Simulation summary

## Li4NiV3(PO4)4 [Pm, #6]
r2SCAN+U results
net magnetization: 0.04 μ_B/atom

## Mn3Co4Ge [I4/mmm, #139]
r²SCAN results
magnetisation μ0M: 1.65 T
spin polarisation at the Fermi level: 91 %

## NiRuIr2 [Pmmm]
r²SCAN results
Ni 3d contribution to N(EF) in states per eV per Ni atom: 1.13
Ru 4d contribution to N(EF) in states per eV per Ru atom: 0.90
Ir 5d contribution to N(EF) in states per eV per Ir atom: 0.85

## AlCrV2O6 [R3, #146]
HSE06 results
size of the largest magnetic moment inside any chromium atomic sphere: 2.39 Bohr magnetons
size of the largest magnetic moment inside any vanadium atomic sphere: 1.54 Bohr magnetons